First-principles data

According to BLYP+D3(BJ), hexagonal CuF₃ (P6₃22) ((101̄0)-plane biaxial strain: -3%) has an energy difference ΔE with respect to the unstrained lattice of 7.922 meV atom⁻¹ and a ⟨σ∥⟩ (tension positive) of -3.709 GPa.

At the SevenNet-0 (machine-learned potential) level, TiAgZn (P-6m2) shows a single-crystal elastic constant C44 of 22.93 GPa, a polycrystalline Poisson's ratio ν (Hill average) of 0.399, a polycrystalline longitudinal elastic wave velocity vl of 4.269 km/s, a vt (polycrystal) of 1.752 km/s and a Debye temperature from elastic wave velocities of 231.7 K.

At the PET-OMAD-S (machine-learned potential) level, MgRh3B (P63/mmc) shows a single-crystal elastic constant C44 of 61.62 GPa, a polycrystalline Poisson's ratio ν (Hill average) of 0.323, a polycrystalline longitudinal elastic wave velocity vl of 5.621 km/s, a vt (polycrystal) of 2.877 km/s and a Debye temperature from elastic wave velocities of 408.4 K.

According to Stillinger-Weber (force field), trigonal Cd₅HgSe₄Te₂ (P3m1) (+4.5% strain applied along the [112̄0] axis) (remark: without LO-TO splitting) has a highest phonon wavenumber at q = 0 (without LO–TO splitting) of 246 cm-1.

At the DFT (r2SCAN) level, rhombohedral Mg₂Pb₅S₄Se₃ (R3m) shows a ΔEf of -0.9 eV atom⁻¹.

According to PET-OMat-S (machine-learned potential), monoclinic Cu₂MnGeSe₃Te (Cm) has a ΔEf of -0.2 eV atom⁻¹.

At the DFT (PBEsol) level, RuTeSe (Pmn21) (remark: without LO-TO splitting) shows a highest phonon wavenumber at q = 0 (without LO–TO splitting) of 261 cm-1.

At the DFT (r2SCAN) level, K3RbZnAs2 (R3m) (remark: doubtful) shows an ε∞ (isotropic average) of 4.528 and a n_avg (long-wavelength limit, mean over directions) of 2.128.

At the DFT (PBEsol) level, trigonal Al₂BP₂As (P3m1) shows a B0 of 94 GPa.

According to TPSS, tetragonal WNi₃Mg₂ (P4/mmm) has a ΔEf of 0.0 eV atom⁻¹.

At the PET-OMat-S+D3(BJ) (machine-learned potential) level, orthorhombic AlBNP (Pmc2₁) ((100)-plane biaxial strain: +3%) shows an energy difference ΔE with respect to the unstrained lattice of 24.30 meV atom⁻¹ and a ⟨σ∥⟩ (tension positive) of 10.83 GPa.

According to hybrid DFT (HSE06), wurtzite MgSe (P63mc) (-3% biaxial strain in the (10-10) plane) has a calculated energy gap of 3.6 eV. In experiments on unstrained MgSe (zinc blende, F-43m), the band gap is 4.05 eV (300 K).